Simulation summary

| Compound | Symmetry | Theory | Result |
|---|---|---|---|
| La₁₃Ag₂ | P-1, no. 2 | r2SCAN | net moment 0.00 μB/atom |
| Ca2MgNi2 | C2/c | r2SCAN | width of hyperbolic range 0.00 eV; mean interband ε2 from 800 to 2500 nm 39 |